DFT results

LiTe2O6 (space group Fd-3m); DFT (PBEsol); electronic density of states near the Fermi level (within about 0.4 eV): 0.074 states/eV per atom
Pt₇NiGe₂Si₆ (space group Pm, No. 6), -0.8% [100] uniaxial strain; DFT (LDA); electronic density of states near the Fermi level (within about 0.4 eV): 0.261 states/eV per atom; energy relative to the unstrained structure: 0.631 meV atom⁻¹; uniaxial stress σ (positive in tension): -1.733 GPa
LiZr₄N₄Cl₄ (space group R3̄m, No. 166); DFT (LDA) (remark: doubtful); electronic density of states near the Fermi level (within about 0.4 eV): 0.157 states/eV per atom
arsenopyrite-type cobalt diantimonide; DFT (r2SCAN); electronic density of states near the Fermi level (within about 0.4 eV): 0.221 states/eV per atom
MnS2 (space group Pa-3), -2.25% uniaxial strain along [111], other dimensions held; DFT (PBEsol); electronic density of states near the Fermi level (within about 0.4 eV): 0.634 states/eV per atom; spin polarization ratio near the Fermi energy: -94.12 %; largest on-site spin moment: 1.109 μB; energy relative to the unstrained structure: 6.204 meV atom⁻¹; uniaxial stress σ (positive in tension): -6.317 GPa [experiment: unstrained MnS2 (pyrite, Pa-3): ordered moment 5 μB (for Mn)]
TiMn2 (space group P63/mmc), +1.5% uniaxial strain along [1-100]; DFT (PBE); electronic density of states near the Fermi level (within about 0.4 eV): 1.275 states/eV per atom
WNbSi4 (space group I41/amd); DFT (r2SCAN); electronic density of states near the Fermi level (within about 0.4 eV): 0.253 states/eV per atom
Ga₃Al₃N₅As (space group Cm, No. 8); DFT (r2SCAN); electronic density of states near the Fermi level (within about 0.4 eV): 0.042 states/eV per atom